Calculated properties

- CH2CCCHCHC adsorbed on Al/Ir-terminated IrAl(110): rev-vdW-DF2 shortest bond from adsorbate C to surface Al 2.00 Å, shortest bond from adsorbate C to surface Ir 2.02 Å, longest C-C bond length within the adsorbate 1.41 Å
- CH3C(CH)CH2 adsorbed on Al/Ni-terminated NiAl(110): rev-vdW-DF2 shortest bond from adsorbate C to surface Al 2.00 Å, shortest bond from adsorbate C to surface Ni 2.07 Å, longest C-C bond length within the adsorbate 1.51 Å
- CCCCC adsorbed on Al-terminated RuAl(100): rev-vdW-DF2 shortest bond from adsorbate C to surface Al 2.10 Å, longest C-C bond length within the adsorbate 1.38 Å
- CpH adsorbed on Al-terminated γ-TiAl(110): rev-vdW-DF2 shortest bond from adsorbate C to surface Al 2.25 Å, longest C-C bond length within the adsorbate 1.52 Å